DFT results

crystal  system  theory  remark  harmonic freq. (intensity-weighted avg.) [1/cm]
α-cristobalite SiO2(101) with 4.9 single silanols per nm²  band of the Si-O stretch of OH bonded to Si (mixed with the motion of the slab's own bonds; the higher in wavenumber of 2 such; 2 modes per cell) at the reacting site after the step O-SiMe3* + HfCl4 → O-HfCl3* + SiMe3Cl (earlier: SiMe3(NMe2) binds at O-H and loses NMe2 as HNMe2), 1.6 nm² cell  rev-vdW-DF2  such values missed their lab check in r2SCAN+rVV10; the product may have lower forms  958